Computed values

| Formula | Space group | System | Theory | Remark | Result | observed |
|---|---|---|---|---|---|---|
| ordered Hf₀.₅Ti₀.₅N | P6̄m2 | - | PET-OMat-S (machine-learned potential) | - | atomic volume 11.0 A^3/atom | - |
| hexagonal boron nitride | - | -1.5% biaxial strain in the (0001) plane | HSE06@PBE | - | calculated band gap Eg 4.90 eV | unstrained BN (hexagonal, P63/mmc): band gap = 6.4 eV (approximate) |
| RbCaF3 | Pm-3m | - | GGA-PBEsol | doubtful: two programs disagree under PBEsol | static relative permittivity 19.3 | - |
| In₃GaBr₃ | Pm3̄m | - | PET-OMat-S (machine-learned potential) | - | heat of formation -0.55 eV per atom | - |